First-principles data

crystal, symmetry, method, formation energy from the elements [eV/atom]
YTaF8, "I212121, No. 24", r²SCAN+rVV10, -3.89
BiCoMn2O6, "Pc, No. 7", r²SCAN+U+rVV10, -1.65
FeZrF7, "Cmc21, No. 36", r²SCAN+U+rVV10, -3.42
cubic perovskite LaCuO3, -, r2SCAN, -2.25
AuScTe3, "P1, No. 1", r²SCAN+rVV10, -0.71
LaBiO2, R-3m, r²SCAN+rVV10, -2.48
Na2Ti7V2TcO22, R-3, r²SCAN+U, -2.77
Mo3Ag2Si5, P4/nmm, r2SCAN, -0.16
Ga2Sn2O5, "P21/c, No. 14", r²SCAN+rVV10, -1.80
Sc3AlN4, P63mc, r2SCAN, -1.89
TlPbI3, "Cmcm, No. 63", r²SCAN+rVV10, -0.73
Cs2SnI4Cl2, "I4/mmm, No. 139", r2SCAN, -1.30